{"formula": "trigonal Fe4KO7", "sg": "P312, no. 149", "case": "element: K", "xc": "r2SCAN+U", "mean voltage of filling it with K [V]": 3.25}